Computed values

At the DFT (PBEsol) level, the Zn(Ag) defect in tetragonal silver indium sulfide (1 in 8) shows a substitution energy of -0.27 eV. At the SevenNet-l3i5+D3(BJ) (machine-learned potential) level, the Li(Na) defect in Na₂O (sodium oxide) in Fm3̄m (1 in 32) shows a substitution energy of -0.42 eV. At the DFT (PBEsol) level, Ge substituting for P (next to 4 Al) in InAl2P2As in P3m1 (1 in 8) shows a substitution energy of 1.83 eV. At the DFT (LDA) level, the Cl(O) defect (site 5 of 5) in Y₂GeSiO₇ in Cm (1 in 21) (remark: doubtful: it includes the strain energy of another functional's geometry) shows a substitution energy of 5.34 eV. At the DFT (PBE) level, the O(N) defect in TiN (titanium nitride) in P6₃/mmc (1 in 18) (remark: doubtful: it includes the strain energy of another functional's geometry) shows a substitution energy of -1.96 eV. At the DFT (LDA) level, the Ca(Na) defect in Mo₃NaSe₃ in P6₃/m (1 in 4) (remark: doubtful: it includes the strain energy of another functional's geometry) shows a substitution energy of -0.86 eV. According to rVV10, the Si(Sb) defect in Ge₂SbGaTe₄Se in P3m1 (1 in 4) (remark: doubtful) has a substitution energy of 0.71 eV. At the PET-OMat-S+D3(BJ) (machine-learned potential) level, the Ga(Al) defect in AlInLi₂Se₄ in I4̄ (1 in 4) shows a substitution energy of 0.70 eV. At the DFT (LDA) level, Ba substituting for Rb in CsRbSb2O6 in Fm-3m (1 in 4) (remark: doubtful: it includes the strain energy of another functional's geometry) shows a substitution energy of -5.11 eV. At the MACE-MPA-0 (machine-learned potential) level, the Ge(Ga) defect in ordered Sc₀.₈Ga₀.₂N in R3̄m (1 in 4) shows a substitution energy of 1.00 eV. At the DFT (PBE) level, Se substituting for Sb (site 2 of 4) in InGa3Sb4 in R3m (1 in 16) (remark: doubtful) shows a substitution energy of -0.22 eV. At the DFT (PBE) level, Re substituting for Mo (site 1 of 2) in TaMo3S8 in P-6m2 (1 in 9) (remark: doubtful: it includes the strain energy of another functional's geometry) shows a substitution energy of 1.74 eV. At the DFT (PBE) level, the In(Al) defect (next to 8 Al and 4 Ta) in Al₅Ta₃ in P4/mmm (1 in 20) (remark: doubtful: it includes the strain energy of another functional's geometry) shows a substitution energy of 0.90 eV. At the PET-OMAD-S (machine-learned potential) level, the Hf(Nb) defect in ordered Ta₀.₅Nb₀.₅N in P6̄m2 (1 in 9) shows a substitution energy of -0.68 eV. According to DFT (LDA), the Bi(Mo) defect (next to 6 Se) in ordered MoS₀.₅Se₁.₅ in P3m1 (1 in 8) (remark: doubtful: it includes the strain energy of another functional's geometry) has a substitution energy of 5.59 eV. According to r2SCAN+rVV10, the In(Pt) defect (site 3 of 3) in ordered PtS₀.₂₅Se₁.₇₅ in Pm (1 in 8) has a substitution energy of -0.09 eV. According to DFT (LDA), the Cd(Ga) defect in GaInSc₂O₆ in R3 (1 in 4) (remark: doubtful: it includes the strain energy of another functional's geometry) has a substitution energy of 4.28 eV. According to PET-OMat-S (machine-learned potential), the Cl(S) defect (site 2 of 4) in a sheet of Sn₃S₄Se₂ (1 in 12) has a substitution energy of -0.88 eV. At the PET-OMat-S (machine-learned potential) level, the Sb(Sn) defect in α-tin monoxide (1 in 16) (remark: doubtful: it includes the strain energy of another functional's geometry) shows a substitution energy of 1.01 eV. At the DFT (PBE) level, the B(C) defect in rocksalt hafnium carbide in Fm3̄m (1 in 16) (remark: doubtful: it includes the strain energy of another functional's geometry) shows a substitution energy of 1.27 eV. At the DFT (PBEsol) level, F substituting for C (site 2 of 6) in Hf2Ta3NbC6 in Pm (1 in 12) shows a substitution energy of -1.63 eV. According to PET-OMat-S (machine-learned potential), the Co(Cu) defect in CuAl₂ in P3̄m1 (1 in 9) has a substitution energy of -0.35 eV. At the PBEsol+D3(BJ) level, Cd substituting for Ga in In3GaSe3S in P3m1 (under -1.6% of biaxial strain in the (0001) plane (on the ordered crystal's own axes), 1 in 4) (remark: doubtful: it includes the strain energy of another functional's geometry) shows a substitution energy of 0.79 eV. According to DFT (PBEsol), the Ga(In) defect (site 3 of 3) in ordered In₀.₅Al₀.₅N in P3m1 (1 in 9) has a substitution energy of -1.59 eV. At the DFT (PBEsol) level, the S(Cl) defect (next to 2 K and 4 Rb) in RbK₂Cl₃ in I4/mmm (1 in 15) shows a substitution energy of 3.58 eV. According to DFT (LDA), the Sb(Zn) defect in InGaZnO₄ (IGZO) in R3m (1 in 4) (remark: doubtful: it includes the strain energy of another functional's geometry) has a substitution energy of 2.84 eV. According to MACE-MPA-0 (machine-learned potential), Ba substituting for Sc in rock-salt ScN in Fm-3m (1 in 16) has a substitution energy of 8.00 eV. According to AM05, Sr substituting for Ba in cubic BaSnO3 in Pm-3m (1 in 8) (remark: doubtful: it includes the strain energy of another functional's geometry) has a substitution energy of 0.21 eV. According to PET-OMAD-S (machine-learned potential), the Zn(Ag) defect in 2H-silver (1 in 36) has a substitution energy of -0.17 eV. According to PET-MAD-S 1.6 (machine-learned potential), the Ga(Al) defect in Al₂CuRu in P4/mmm (1 in 16) has a substitution energy of 0.68 eV. According to PBE+D3(BJ), the Sb(Te) defect in Sn₂S₂SeTe in P3m1 (under -0.75% of biaxial strain in the (0001) plane (on the ordered crystal's own axes), 1 in 4) has a substitution energy of 0.08 eV. At the SevenNet-0+D3(BJ) (machine-learned potential) level, the As(Se) defect in WSeTe in P6₃mc (1 in 8) shows a substitution energy of 0.81 eV.